Simulation summary

Formula	Symmetry	Method	Remark	Result
Ag2GeF7	C2/c	HSE06	-	calculated smallest direct band-gap energy E$_g$,dir 1.45 eV
NaBr·H$_2$O	Pmma	HSE06	-	calculated smallest direct band-gap energy E$_g$,dir 5.66 eV; calculated band gap with SOC 5.53 eV
KNa$_2$SbCl$_6$	R3	r2SCAN+rVV10	-	calculated smallest direct band-gap energy E$_g$,dir 3.92 eV; calculated band gap with SOC 3.72 eV
DyCd2SbO6	R3	HSE06	4f levels left out	calculated smallest direct band-gap energy E$_g$,dir 3.46 eV; calculated band gap with SOC 3.45 eV; calculated E$_g$^dir (with SOC) 3.45 eV